First-principles data

At the DD-PBE0 on HSE06 geometries level, a substitutional P impurity at the N site paired with a substitutional Fe impurity at the Ga site (P(N)–Fe(Ga)) in GaN (charge +1, spin 2, about C3v symmetry, nucleus: Ga with 4 N at 1.94 to 1.99 Å, 4.76 Å from the atom with the most spin) (remark: may be spin-contaminated; the isotropic part lacks core polarization) shows an isotropic ⁶⁹Ga hyperfine coupling a of 0.70 MHz and an axial ⁶⁹Ga hyperfine coupling b (A∥ = a + 2b) of 0.44 MHz.